PBEsol + Landauer transport predicts that interstitial N at the (113) twin boundary in C54 TiSi2 (2.79 solute atoms per nm², with a the shortest axis and c the longest) (remark: the same calculation in r2SCAN missed its lab check on pure metals' clean boundaries; may not be converged) has a solute-induced increase in specific grain boundary resistance of 0.27 fΩ m², a resistance–area product (RA) of 1.93 fΩ m², a mean electron reflection probability of 53.7 % and a conductance per area from the Landauer formula of 0.2779 ×10¹⁵ S/m².

r2SCAN predicts that S substituting for Co at the coincidence interface of Si-terminated CoSi2(111) with Ti(0001) (most favourable solute site, one atom per 0.86 nm² of interface, 7:12 surface-cell matching, twisted by 10.9°, Ti lattice strained -2.2% and -2.2%) (remark: an idealized interface, with no sites tried inside the Ti; the partner has distorted; a lower, rearranged form isn't counted; the host has moments that may be an artifact; the interface was relaxed in a higher electronic state) has a d_min(S-Ti) at the S solute of 2.38 Å, a d_min(S-Si) at the S solute of 2.46 Å, a net atomic charge of the S solute (Bader) of -1.25 e, a Hirshfeld-projected local moment on the S impurity atom of 0.00 μ_B and a S solute Voronoi volume of 14.4 Å^3.

r2SCAN+rVV10 predicts that (1,3-cyclohexadiene)(p-cymene)ruthenium adsorbed on AlN(0001) with 3/4 ML NH2 and 1/4 ML NH3 on the top-layer Al atoms (1.00 nm² periodic slab model) (remark: not checked against measurements; crowded by its periodic images; the polar slab has an unscreened field) has a non-dissociative adsorption energy (negative if bound) of -0.88 eV.

PBE0-D4//rev-vdW-DF2 gives the sublimation 1/2 Al2(dmae)2Cl4(s) → AlC4Cl2H10NO(g) (molecular crystal, space group P21/c, 2 formula units per primitive cell, hypothetical packing copied from the Ga analogue) (remark: the same calculation in rev-vdW-DF2 missed its lab check on differences between like compounds) a static-lattice sublimation energy of 169.4 kJ/mol and a ΔH_sub(298 K) of 162.7 kJ/mol.

rev-vdW-DF2 gives CHCHCHC(ads) → CHCHC(ads) + CH(ads) on Ru(10-11) (remark: not checked against measurements) a reaction energy for separately adsorbed reactants and products of -0.50 eV.

r2SCAN-D4//ωB97X-D3(BJ) gives the gas-phase dissociative electron attachment e⁻ + MoCp(CO) → Mo(CO)⁻ + Cp (remark: not checked against measurements; a ground state's spin is unsure) a 0 K thermochemical threshold energy of 3.08 eV.

r2SCAN+rVV10 gives a shorted parallel-plate capacitor made of (0001)-oriented WZ GaN and (111)-oriented, tantalum-terminated TaC electrodes (single-domain model, film thickness of 8 cation planes, TaC (rock salt) epitaxially strained to the film) (remark: not checked against measurements; an interface reacted; a band edge is near the Fermi level in r2SCAN+rVV10, so carriers may spill into the film) a ratio of the out-of-plane polarization in the middle of the film to that of the bulk of 99 %.

B2GP-PLYP-D3(BJ)//ωB97X-D3(BJ) gives dissociative ionization of gaseous MgO by electron impact to give Mg + O⁺ + 2 e⁻ (remark: not checked against measurements) a 0 K thermochemical threshold energy of 15.88 eV.

rev-vdW-DF2 predicts that the reaction Al(C2H5)3Cl* → Al(C2H5)2Cl* + C2H5* on Al-terminated Al3Ti(110) (remark: this method puts whole depositions too far uphill) has a reaction energy for separately adsorbed reactants and products of -0.31 eV.

r2SCAN+rVV10 gives a free-standing wurtzite (P6_3mc) ZnO(11-20) slab with 10 cation layers (surface loading of 2 H2O for every 29 Å² of each face) (remark: not checked against measurements; sensitive to the arrangement of H) an average bond length of 1-fold cation-coordinated H2O at the termination with the higher vacuum level of 2.02 Å and an average net Bader charge of H2O with 1 cation neighbor at the higher-vacuum-level surface of 0.01 e.

rev-vdW-DF2 gives the reaction 2 Rh(acac)(CO)2(g) + 11 AlH3(N(CH3)3)(g) → Rh2Al9(s) + 2 AlH2(acac)(g) + 11 N(CH3)3(g) + 4 CO(g) + 29/2 H2(g) (acac: acetylacetonate) (remark: this method missed its lab check, putting depositions too far uphill) a reaction energy (electronic) of -5.28 eV, a ΔrG at 200 °C, pi = 1 bar for every gas of -17.02 eV, a ΔrG at 300 °C, pi = 1 bar for every gas of -19.26 eV and a ΔrG at 400 °C, pi = 1 bar for every gas of -21.53 eV.

binary-encounter-Bethe (BEB) theory on Hartree-Fock orbitals with an ωB97M-V threshold gives gaseous SeS2 (name: selenium disulfide) (remark: not checked against measurements; its ionization threshold is unsure; spin-contaminated) a total electron-impact ionization cross section at 70 eV of 10.8 Å², a total electron-impact ionization cross section at 100 eV of 10.0 Å², a total electron-impact ionization cross section at 200 eV of 7.44 Å², a total electron-impact ionization cross section at 500 eV of 4.13 Å² and a total electron-impact ionization cross section at 1000 eV of 2.45 Å².